Computed values

Mn substituting for Al at the Σ5 (310)[001] symmetric tilt grain boundary in θ-CuAl2, one solute atom per 0.91 nm² / r2SCAN meta-GGA (remark: not checked against measurements) / minimum segregation energy over all sites, relative to a substitutional site in bulk CuAl2 (negative if bound) -0.40 eV
Si substituting for Al at the coincidence interface of Al-terminated θ-CuAl2(001) with O-terminated α-quartz SiO2(0001), solute on an Al site, 1.0 Å from the interface, 1.08 nm²/solute, 3:5 matched surface cells, rotated 15°, SiO2 strained by 3.5%/-0.4% / r2SCAN meta-GGA (remark: not checked against measurements; an idealized interface, with no sites tried inside the SiO2; the partner has distorted) / segregation energy relative to a substitutional site in bulk CuAl2 (negative = favorable segregation) -0.05 eV
P substituting for Al at the coincidence interface of Al-terminated θ-CuAl2(001) with TiN(001), substituting for Al 1.8 Å from the interface plane, one solute atom per 0.72 nm², matched at 1:4 surface cells, rotated by 0°, TiN strained by 0.3% and 0.3% / r2SCAN meta-GGA (remark: not checked against measurements; an idealized interface, with no sites tried inside the TiN; the solute relaxes over 1 Å off that site) / segregation energy relative to a substitutional site in bulk CuAl2 (negative = favorable segregation) -0.37 eV
S substituting for Al at the metastable form of the coincidence interface of Al-terminated θ-CuAl2(001) with Ta-terminated WC-type TaN(0001), 1 solute per 1.08 nm², 3:15 surface unit cell match, twist angle 15°, TaN strain 0.1% and -3.7% / RPBE (remark: not checked against measurements; an idealized interface, with no sites tried inside the TaN; the clean interface may be only metastable) / minimum segregation energy over all sites, relative to a substitutional site in bulk CuAl2 (negative if bound) -0.92 eV
Cl substituting for Al at the coincidence interface of Al-terminated θ-CuAl2(001) with Ti(0001), substituting for Al on the interface plane, one solute atom per 1.08 nm², matched at 3:15 surface cells, rotated by 15°, Ti strained by 0.1% and -3.6% / r2SCAN meta-GGA (remark: not checked against measurements; an idealized interface, with no sites tried inside the Ti; the partner has distorted; the host has moments that may be an artifact; the interface was relaxed in a higher electronic state; the solute relaxes over 1 Å off that site) / segregation energy relative to a substitutional site in bulk CuAl2 (negative = favorable segregation) -1.37 eV
Al substituting for Cu at the coincidence interface of Al-terminated θ-CuAl2(001) with two sheets of graphene, one antisite atom per 1.08 nm², matched at 3:20 surface cells, rotated by 15°, graphene strained by 3.5% and -0.4% / rev-vdW-DF2 (remark: not checked against measurements; an idealized interface, with no sites tried inside the graphene) / minimum segregation energy over all sites, relative to a substitutional site in bulk CuAl2 (negative if bound) -0.05 eV